crystal  system  method  remark  monolayer thickness (from the uncoated surface's top atom to the molecules', not counting H) [Å]
adsorbate-free NiAl(110)  ordered monolayer of the phosphonic acid C18H39O3P (R-PO(OH)2 → RPO3* + H2, R = octadecyl), 2-molecule cell, 3.46 molecules/nm²  rev-vdW-DF2  this kind of calculation missed its lab check; the molecules pull a cation off the surface, and may etch it  17.0
bare tetragonal SrTiO3(001), TiO2-ended  ordered monolayer of the phosphonic acid C12H27O3P (R-PO(OH)2 → RPO3H* + H*, R = dodecyl, H* on a surface anion), 2.2 molecules per nm², 2 per cell  rev-vdW-DF2  this kind of calculation missed its lab check  9.1
bare monoclinic ZrO2(-111)  ordered monolayer of the carboxylic acid C12H24O3 (R-COOH → RCOO* + H*, R = 11-hydroxyundecyl, H* on a surface anion), 4.51 molecules per nm², 2 per cell  rev-vdW-DF2  this kind of calculation missed its lab check  12.9
bare Ta(110)  ordered monolayer of the phosphonic acid C11H23O3P (R-PO(OH)2 → RPO3H* + ½ H2, R = undec-10-enyl), 3.72 molecules per nm², 2 per cell  rev-vdW-DF2  this kind of calculation missed its lab check  12.6
(111) face of bare rhodium  ordered monolayer of the alcohol C12H26O (R-OH → RO* + ½ H2, R = dodecyl), 2-molecule cell, 4.6 molecules/nm²  rev-vdW-DF2  this kind of calculation missed its lab check  13.6
clean rutile TiO₂(110)  ordered monolayer of the carboxylic acid C12H24O3 (R-COOH → RCOO* + H*, R = 11-hydroxyundecyl, H* on a surface anion), 2-molecule cell, 5.23 molecules/nm²  rev-vdW-DF2  this kind of calculation missed its lab check; sensitive to the slab's thickness; not every molecule is bonded to the surface; protons moved, so the layer isn't quite the equation's product  15.5
(111) face of bare iridium  ordered monolayer of the carboxylic acid C13H23F3O2 (R-COOH → RCOO* + ½ H2, R = 12,12,12-trifluorododecyl), 2-molecule cell, 4.49 molecules/nm²  rev-vdW-DF2  this kind of calculation missed its lab check  15.8
bare Nb(110)  ordered monolayer of the thiol C12H26S (R-SH → RS* + ½ H2, R = dodecyl), 5.21 molecules per nm², 2 per cell  rev-vdW-DF2  this kind of calculation missed its lab check  16.1